First-principles data

[LDA on r2SCAN+rVV10 geometries] self-standing TiO₂(100) film of 6 cationic layers derived from the bulk brookite structure, 9.2 × 5.4 × 5.1 Å cell setting, each surface with 1 × (2 N in place of 3 O) per 28 Å² cell (remark: not checked against measurements; these methods wrongly put other TiO2 phases below rutile): energy relative to the bulk rutile (P42/mnm) phase and free NH3 and H2O at 0 K = 1094.9 meV per cation, energy of the parent bulk crystal relative to bulk rutile (P42/mnm) = -31.7 meV per cation